Computed values

hydroxylated (111)-oriented slab of bixbyite In2O3 with 3.4 bridged OH groups per nm², surface In atom (bonded to 5 O; 1.5 Å below the adsorbate-free surface's top heavy atom) beside the adsorbed product of the step O-Sn(NMe2)3* + H2O → O-Sn(NMe2)2(OH)* + HNMe2 (earlier: Sn(NMe2)4 binds at O-H and loses NMe2 as HNMe2), θ = 0.56 nm⁻²
functional: HSE06 ΔSCF on r2SCAN+rVV10 geometries
remark: its lab check passed, but had no case like this; the product may have lower forms
core-level In 3d5/2 binding-energy shift (relative to the substrate's own line): 0.48 eV

bare InP (110) substrate, surface In atom (bonded to 3 P, and to N of the adsorbate; 0.1 Å below the adsorbate-free surface's top heavy atom) beside the adsorbed product of the step Ti(NMe2)4 → Ti(NMe2)3* + NMe2*, θ = 0.68 nm⁻²
functional: HSE06 ΔSCF on r2SCAN+rVV10 geometries
remark: its lab check passed, but had no case like this; the product may have lower forms
core-level In 3d5/2 binding-energy shift (relative to the substrate's own line): -0.27 eV

α-quartz SiO2(0001) with a geminal silanol density of 9.7 nm⁻², In atom (in C2H6In; bonded to 2 C, and to 2 O of the surface) of the adsorbed product of the step O-H* + InMe3 → O-InMe2* + CH4, θ = 0.70 nm⁻²
functional: r2SCAN ΔSCF on r2SCAN+rVV10 geometries
remark: not checked against measurements; the product may have lower forms
core-level In 3d5/2 binding-energy shift (relative to In bonded to 3 C in gaseous InMe3): 0.03 eV
initial-state part of the In 3d5/2 shift (relative to In bonded to 3 C in gaseous InMe3): 0.71 eV
final-state (screening) part of the In 3d5/2 shift (relative to In bonded to 3 C in gaseous InMe3): -0.68 eV

clean (010) face of orthorhombic NiSi (Pnma, shortest axis b), In atom (bonded to Cl, and to Si of the surface) of intact adsorbed InCl3, θ = 0.89 nm⁻²
functional: r2SCAN ΔSCF on r2SCAN+rVV10 geometries
remark: not checked against measurements; the thin slab distorts; the surface is metastable, as it has a lower form; partly dissociated, with a bond stretched by over 18%; at best metastable, as a reacted form is lower
core-level In 3d5/2 binding-energy shift (relative to In bonded to 3 Cl in gaseous InCl3, after adding the adsorbate-free surface's work function): -4.15 eV
initial-state part of the In 3d5/2 shift (relative to In bonded to 3 Cl in gaseous InCl3, after adding the adsorbate-free surface's work function): -0.95 eV
final-state (screening) part of the In 3d5/2 shift (relative to In bonded to 3 Cl in gaseous InCl3, after adding the adsorbate-free surface's work function): -3.20 eV